In4GaAlN6 (R3), neutral In vacancy (site 2 of 2), 24-atom cell
functional: HSE06
theoretical HOMO-LUMO energy gap ΔE$_{HL}$: 0.000 eV
net spin magnetisation per cell: 3 Bohr magnetons
largest local spin magnetic moment μ$_{spin}$: 0.563 Bohr magnetons

Sn$_{3}$Ge$_{3}$Si$_{8}$ (R3m, #160), substitutional H on the Ge site (site 3 of 3), 1-in-9 replacement
functional: rev-vdW-DF2
theoretical HOMO-LUMO energy gap ΔE$_{HL}$: 0.000 eV

Rb2PdH6 (Fm-3m), Sr substituting for Rb, 1 in 8
functional: DSH
theoretical HOMO-LUMO energy gap ΔE$_{HL}$: 0.000 eV

GaS (R$\bar{3}$m, #166), substitutional Co on the Ga site, 1-in-14 replacement
functional: HSE06+D3(BJ)
theoretical HOMO-LUMO energy gap ΔE$_{HL}$: 0.681 eV
net spin magnetisation per cell: 2 Bohr magnetons
largest local spin magnetic moment μ$_{spin}$: 2.296 Bohr magnetons

TiC$_{2}$O$_{6}$ (P2$_{1}$/c, #14), substitutional Bi on the Ti site, 1-in-4 replacement
functional: DD-RSH-CAM
theoretical HOMO-LUMO energy gap ΔE$_{HL}$: 2.427 eV
net spin magnetisation per cell: 1 Bohr magnetons
largest local spin magnetic moment μ$_{spin}$: 0.151 Bohr magnetons

CuFeK$_{2}$C$_{6}$N$_{6}$ (P$\bar{1}$, #2), neutral K vacancy defect, calculated in a cell of 32 atoms
functional: HSE06
theoretical HOMO-LUMO energy gap ΔE$_{HL}$: 1.096 eV
net spin magnetisation per cell: 3 Bohr magnetons
largest local spin magnetic moment μ$_{spin}$: 0.991 Bohr magnetons

NiSr$_{2}$PoO$_{6}$ (C2/m, #12), substitutional S on the O site (5-fold site), 1-in-18 replacement
functional: PBEsol
theoretical HOMO-LUMO energy gap ΔE$_{HL}$: 0.000 eV

MgH$_{4}$O$_{2}$I$_{2}$ (C2/m, #12), substitutional S on the I site, 1-in-6 replacement
functional: DD-r2SCANH
theoretical HOMO-LUMO energy gap ΔE$_{HL}$: 3.708 eV
net spin magnetisation per cell: 1 Bohr magnetons
largest local spin magnetic moment μ$_{spin}$: 0.539 Bohr magnetons